Calculated properties

Q: What does DFT-PBEsol give for a Se-on-Cu substitution (Se_{Cu}) in dicalcium cuprate (space group Immm, no. 71) (on 1 of 5 sublattice sites)?
A: The density of states within about 0.4 eV of the Fermi level is 0.118 states/eV per atom.

Task: estimate the DFT-PBEsol result for the (010) surface of Ag2Cu2TeO6 (space group C2/m) (4.4 Å film) (remark: not the ground state).
Answer: surface energy 0.8 J/m2

Task: estimate the rev-vdW-DF2 result for Sc2TiRu3Si3 (space group Amm2, no. 38).
Answer: density of states within about 0.2 eV of the Fermi level 0.375 states/eV per atom

Task: estimate the DFT-PBEsol result for the (10-10) surface plane of Sc2Ni3Si (space group P63/mmc, no. 194) (8.6 Å thick film).
Answer: density of states within about 0.2 eV of the Fermi level 0.811 states/eV per atom